Calculated properties

Calculations on SrCaFe$_2$O$_4$ (I4/mmm, no. 139) with GGA-PBEsol yield a formation energy of -2.05 eV/atom.
With r2SCAN+SOC, we obtain for V$_4$Pt$_5$Pd (P4/mmm, no. 123) a formation energy of -0.55 eV/atom.
With LAK, we obtain for KLaHf2O6 (Amm2) (started as Cm) (remark: doubtful: it includes the strain energy of another functional's geometry) a formation energy of -3.69 eV/atom.
With HSE, we obtain for MgAl$_2$HfO$_6$ (R3, no. 146) a formation energy of -3.23 eV/atom.
With DFT-LDA, we obtain for CCl$_3$F$_3$Ge (C2/m, no. 12) a formation energy of -1.41 eV/atom.
Calculations on TiMoTaC$_3$ (C2/m, no. 12) with HSE (remark: doubtful: it includes the strain energy of another functional's geometry) yield a formation energy of -0.58 eV/atom.
Calculations on La$_2$InTe (Cmcm, no. 63) with r²SCAN yield a formation energy of -1.26 eV/atom.
Calculations on YHgPb (P6$_3$mc, no. 186) with GGA-PBEsol yield a formation energy of -0.40 eV/atom.
Calculations on Ta$_2$CrTe$_6$ (C2/m, no. 12) with optB86b-vdW (remark: doubtful: it includes the strain energy of another functional's geometry) yield a formation energy of -0.23 eV/atom.
With optB88-vdW, we obtain for Mg$_2$AgBr$_5$ (Cmcm, no. 63) (remark: doubtful: it includes the strain energy of another functional's geometry) a formation energy of -1.42 eV/atom.
With r2SCAN-L, we obtain for Sr$_3$NiAs$_2$O$_9$ (P-3m1, no. 164) (remark: doubtful: it includes the strain energy of another functional's geometry) a formation energy of -2.04 eV/atom.
With GGA-PBEsol, we obtain for Co3Al2 (P4/mmm) a formation energy of -0.46 eV/atom.
Calculations on Cu$_2$VTe$_3$Se (Cm, no. 8) with r2SCAN+D3(BJ) yield a formation energy of -0.24 eV/atom.
With GGA-PBEsol, we obtain for Cs3SbO4 (Imm2) a formation energy of -1.60 eV/atom.
With HSE, we obtain for Al$_2$B$_2$P$_3$As (P3m1, no. 156) a formation energy of -0.23 eV/atom.
Calculations on In2AlP2As (Cm) with r²SCAN yield a formation energy of -0.48 eV/atom.
With GGA-PBEsol, we obtain for Ag$_8$Zr (I4/mmm, no. 139) a formation energy of 0.04 eV/atom.
With DFT-LDA, we obtain for CaMn$_2$N$_3$ (Cmcm, no. 63) (remark: doubtful: it includes the strain energy of another functional's geometry) a formation energy of -0.91 eV/atom.
With RPA@r2SCAN, we obtain for Ba$_2$PdSe (R-3m, no. 166) a formation energy of -1.40 eV/atom.
Calculations on Hf$_3$NbO$_8$ (Cmmm, no. 65) with HSE (remark: doubtful: it includes the strain energy of another functional's geometry) yield a formation energy of -3.23 eV/atom.
With MACE-MPA-0 (machine-learned potential), we obtain for GePS (C2/m, no. 12) (remark: doubtful: it includes the strain energy of another functional's geometry) a formation energy of 0.11 eV/atom.
Calculations on Zn₂SnSiSb₄ (#82) with optPBE-vdW yield a formation energy of -0.01 eV/atom.
Calculations on TiRh$_2$Al$_5$ (Cm, no. 8) with optB88-vdW (remark: doubtful: it includes the strain energy of another functional's geometry) yield a formation energy of -0.53 eV/atom.
With HSE, we obtain for PtPd$_3$P (C2/m, no. 12) (remark: doubtful: it includes the strain energy of another functional's geometry) a formation energy of -0.54 eV/atom.